{"formula": "(11-20) ScHfN2 surface", "sg": "R-3m, no. 166", "case": "4.8 Å slab", "xc": "r2SCAN+SOC", "average DOS within approximately ±0.2 eV of the Fermi level [states/eV per atom]": 0.532}
{"formula": "Ga7P3AsSb3", "sg": "P1, no. 1", "case": "neutral P vacancy defect (site 1 of 3), relative to the pure elements, supercell of 42 atoms", "xc": "LDA", "remark": "doubtful: it includes the strain energy of another functional's geometry", "energy of formation [eV]": 3.22}
{"formula": "Hf5CuPb3", "sg": "P63/mcm, no. 193", "xc": "r²SCAN", "lattice constant a [Å]": 8.662, "lattice parameter c [Å]": 5.854}
{"formula": "CaAgZn4", "sg": "F-43m", "case": "Sr substituting for Ca, 1 in 4", "xc": "optPBE-vdW", "average DOS within approximately ±0.4 eV of the Fermi level [states/eV per atom]": 0.397}